HSE06 ΔSCF on r2SCAN+rVV10 geometries gives a C atom (in C8H8O2Ru; bonded to H, 2 C and Ru; one of 4 alike) of the adsorbed product of the step Ru(chd)(CO)3 → Ru(chd)(CO)2* + CO (chd = 1,3-cyclohexadiene) on α-cristobalite SiO$_{2}$(101) surface with 4.9 single silanol groups per nm² (θ = 0.61 nm⁻²) (remark: not checked against measurements; the product may have lower forms) a core-level C 1s binding-energy shift (relative to C bonded to H, 2 C and Ru in gaseous Ru(chd)(CO)3, 1.43, 1.51 and 2.22 Å from its heavy neighbours) of -0.34 eV.